First-principles data

| Formula | Case | Method | Remark | Au 4f7/2 core-level binding energy relative to EF (calibrated against one experimental peak) [eV] | Au 4f7/2 BE shift from the substrate signal [eV] | Initial-state contribution to the Au 4f7/2 core-level shift relative to the substrate peak [eV] | Final-state (screening) contribution to the Au 4f7/2 binding energy shift from the substrate line [eV] |
|---|---|---|---|---|---|---|---|
| bare Au(111) | surface Au atom (bonded to 9 Au; level with the surface's top heavy atom; one of 16 alike) | r2SCAN ΔSCF on r2SCAN+rVV10 geometries | the real surface's full reconstruction is left out | 83.49 | -0.45 | -0.44 | -0.01 |